{"formula": "romarchite (tin(II) oxide)", "case": "F_O-V_O pair, charge +1, atom: O with 4 Sn at 2.15 to 2.26 Å, 2.7 Å from the defect", "xc": "r²SCAN ΔSCF", "remark": "such values missed their lab check", "O 1s BE shift vs. pristine crystal [eV]": 0.29, "initial-state component of the oxygen 1s XPS chemical shift, referenced to the defect-free host [eV]": 0.41, "final-state term of the O 1s CLS (referenced to the defect-free bulk) [eV]": -0.12}
{"formula": "pristine monoclinic HfO2(-111)", "case": "O atom (bonded to H and O; donating an H bond to O) of intact adsorbed H2O2, at a coverage of 0.76/nm²", "xc": "r²SCAN ΔSCF on r²SCAN+rVV10 geometries", "remark": "not checked against measurements; at best metastable, as a reacted form is lower; less sure, as electrons probably drifted into a level that the hole pulls down", "O 1s XPS chemical shift vs. O bonded to both H and O in the free H2O2 molecule [eV]": -2.73, "core-hole screening contribution to the O 1s binding-energy shift relative to O bonded to H and O in gaseous H2O2 [eV]": -2.54}
{"formula": "a-Si2N2O with 1.7 NH2/nm², 3.4 OH/nm² and 3.4 NH/nm²", "case": "O atom (bonded to C, and to Si of the surface; accepting an H bond from O) of intact adsorbed MeCHO, at a coverage of 0.85/nm²", "xc": "PBEsol ΔSCF on r²SCAN+rVV10 geometries", "remark": "not checked against measurements; one small patch, and a learned potential made the glass; the surface is metastable, as it has a lower form; at best metastable, as a reacted form is lower", "core-level O 1s binding-energy shift (relative to O bonded to C in gaseous MeCHO) [eV]": -1.51}
{"formula": "a-In-Ga-O (cation ratio In:Ga = 1:2)", "case": "O atom (neighbours Ga at 1.80 Å (which has 4 O), In at 2.07 Å (4 O), Ga at 2.21 Å (4 O); 2.54 Å from the defect) at an O vacancy holding two H (charge 0; as two H on metals; the missing O was bonded to 2 In and 1 Ga; nearest metals Ga at 1.9 Å, Ga at 2.7 Å, In at 2.9 Å, Ga at 3.2 Å and In at 3.3 Å)", "xc": "LAK ΔSCF on r²SCAN geometries", "remark": "not checked against measurements; a learned potential made the glass", "O 1s binding energy relative to the average for oxygen in the defect-free film [eV]": -0.99}